[RPBE ΔSCF on r2SCAN+rVV10 geometries] clean NiSi(010) surface (indexed in Pnma with b as the shortest axis), surface Ni atom (bonded to 5 Si, and to Ta of the adsorbate; 0.2 Å below the adsorbate-free surface's top heavy atom) beside intact adsorbed TaF5, surface coverage 0.89 nm⁻² (remark: its lab check passed, but had no case like this; the thin slab distorts; the surface is metastable, as it has a lower form; partly dissociated, with a bond stretched by over 18%; at best metastable, as a reacted form is lower): nickel 2p3/2 core-electron binding energy shift (ΔCEBE) from the same level in the substrate = 0.15 eV